We ran PET-OMat-S (machine-learned potential) on ScInN2 (C2/m) and found that its formation energy is -0.81 eV/atom.
When Cd5S2Se2Te (I-4m2) is calculated with PBEsol, the formation energy is -0.53 eV/atom.
We ran revPBE on monoclinic LaO4Ta (P2_1/c, no. 14) (remark: doubtful: it includes the strain energy of another functional's geometry) and found that its formation energy is -3.09 eV/atom.
We ran MS2 on AlGa3P4 (P-43m) and found that its formation energy is -0.50 eV/atom.
When a 2D sheet of ordered InTe0.5Se0.5 is calculated with PBE (remark: doubtful: it includes the strain energy of another functional's geometry), the formation energy is -0.42 eV/atom.
When HfO8Sn2Zr (P222, no. 16) is calculated with PBE, the formation energy is -2.48 eV/atom.
We ran r2SCAN on BaO9Sn3Sr2 (P-3m1, no. 164) (remark: doubtful: it includes the strain energy of another functional's geometry) and found that its formation energy is -2.50 eV/atom.
When Ge4MoSi4W3 (I4mm, no. 107) is calculated with PBE (remark: doubtful: it includes the strain energy of another functional's geometry), the formation energy is -0.07 eV/atom.
When Bi2CdK2Zn (P-6m2, no. 187) is calculated with PBE (remark: doubtful: it includes the strain energy of another functional's geometry), the formation energy is -0.28 eV/atom.
When Nb2O5 (Pmmn, no. 59) is calculated with r2SCAN, the formation energy is -2.94 eV/atom. Experimentally, Nb2O5 (phase not stated) has a formation enthalpy of -1898.7 kJ/mol.
We ran vdW-DF-cx on Cd2HgMg2Se4Te (C2, no. 5) (remark: doubtful: it includes the strain energy of another functional's geometry) and found that its formation energy is -0.72 eV/atom.
We ran PET-MAD-S 1.6 (machine-learned potential) on ordered ZnS0.75Te0.25 (Amm2, no. 38) and found that its formation energy is -0.85 eV/atom.
We ran PBE+D3(BJ) on a sheet of HfSeTe (P3m1) (1 layer) and found that its formation energy is -0.95 eV/atom.
When HfZr2Si3N8 (P1) is calculated with TPSS (remark: doubtful: it includes the strain energy of another functional's geometry), the formation energy is -1.16 eV/atom.
When GeSi11 (P-4m2, no. 115) is calculated with PET-OMat-S (machine-learned potential), the formation energy is 0.01 eV/atom.
We ran LDA on Al3Ca4Li5 (P2/m, no. 10) (remark: doubtful: it includes the strain energy of another functional's geometry) and found that its formation energy is -0.16 eV/atom.